Simulation summary

monoclinic hafnium dioxide, interstitial Li, charge 0, spin 1/2, about C1 symmetry, nucleus: Hf with 7 O at 2.05 to 2.23 Å, 3.3 Å from the atom with the most spin by HSE06 hybrid DFT (remark: hardly checked against measurements for such a metal; this charge is never the stable one; the orbital term is left out, and may be large; the isotropic part lacks core polarization) => A_iso(¹⁷⁷Hf) 16.8 MHz, dipolar ¹⁷⁷Hf hyperfine coupling constant T (A∥ = a_iso + 2T) -0.84 MHz